Compound, Symmetry, Theory, Spin magnetic moment μ_S on the copper atom [Bohr magnetons]
CuHgO6Se2, #14, rev-vdW-DF2, 0.58